TmMoO4F (P2_1/c, No. 14); r2SCAN; bulk modulus K 100 GPa
VMn2Al3 (P4mm, No. 99); r2SCAN; bulk modulus K 96 GPa
Gd5Bi3 (P6_3/mcm, No. 193); r2SCAN+rVV10; bulk modulus K 60 GPa
Zr2Ta2C3 (C2/m); r2SCAN; bulk modulus K 220 GPa
Ba2SrCr2O6 (I4/mmm, No. 139); r2SCAN+U; bulk modulus K 114 GPa
Ti3Ni4As4 (I-42m, No. 121); r2SCAN; bulk modulus K 144 GPa
Hf2Mo2C3 (C2/m, No. 12); r2SCAN; bulk modulus K 223 GPa
AgCoF3 (P-1, No. 2); r2SCAN+U; bulk modulus K 78 GPa
Ni4ZnAl3 (P4/mmm, No. 123); r2SCAN; bulk modulus K 175 GPa
Ni2AlGe3 (C222_1, No. 20); r2SCAN; bulk modulus K 134 GPa
YbHgSn (P6_3mc, No. 186); r2SCAN; bulk modulus K 54 GPa
chalcopyrite MgSnP2; r2SCAN; bulk modulus K 63 GPa
Co3RuGa4 (Pmmm, No. 47); r2SCAN; bulk modulus K 179 GPa
ZnCr2VO6 (P1, No. 1); r2SCAN+U; bulk modulus K 210 GPa
C8H7NO6 (P21/m); r2SCAN+rVV10; bulk modulus K 25 GPa
ordered Ba0.5Sr0.5AgBi (P-3m1, No. 164); r2SCAN+rVV10; bulk modulus K 42 GPa